First-principles data

Within r2SCAN+rVV10, InGaZnO4 (amorphous, initially bare) after HF adsorption to a surface coverage of 7.7 per square nanometer (periodic surface cell, 1.16 nm² in area) (remark: a rebuilt layer, which a real surface needn't reach; from a provisional projection; one patch of a glass that a learned potential made) is found to have a ⟨ICOHP⟩ of H–O bonds, added H bound to 1 O of -9.24 eV and an average covalent bond order ICOBI between H and O for newly added H bonded to 1 O of 0.76. Within r2SCAN+rVV10, initially clean monoclinic HfO2(-111) with 5.3 HBr per nm² adsorbed (periodic surface cell, 1.31 nm² in area) (remark: a rebuilt layer, which a real surface needn't reach; from a provisional projection) is found to have a ⟨ICOHP⟩ of H–O bonds, added H bound to 1 O of -8.80 eV and an average covalent bond order ICOBI between H and O for newly added H bonded to 1 O of 0.72.